First-principles data

cubic Pr2O3(111) slab
functional: DFT (r2SCAN)
remark: 4f levels left out
IP: 5.2 eV

monoclinic V5O4(40-1) slab [C2/m]
functional: DFT (r2SCAN)
IP: 2.9 eV

Sr2PtO3 [Imm2], (001) surface
functional: r2SCAN+rVV10
IP: 2.5 eV

T′-La2CuO4(103) slab [I4/mmm]
functional: r2SCAN+U+rVV10
IP: 5.5 eV

K6Bi2O [C2/m], (100) surface
functional: r2SCAN+rVV10
IP: 2.3 eV

hexagonal LiCa2AsSe(11-28) slab [P63/mmc]
functional: r2SCAN+rVV10
IP: 4.1 eV

Hf(CN2)2 [P42/mnm], (101) surface
functional: DFT (r2SCAN)
IP: 6.4 eV

tetragonal In2AlSb3(116) slab [I-4m2]
functional: r2SCAN+rVV10
IP: 4.9 eV

monoclinic Hf3Sn7O20(501) slab [P2/m]
functional: DFT (r2SCAN)
IP: 7.7 eV

monoclinic Ba3Ti2O6(O2) [C2/m], (100) surface plane
functional: r2SCAN+U+rVV10
IP: 4.5 eV

hexagonal AlSF(11-20) slab [P-6m2]
functional: DFT (r2SCAN)
IP: 7.0 eV

PbSc2O4 [Pnma], (100) surface
functional: DFT (r2SCAN)
IP: 5.0 eV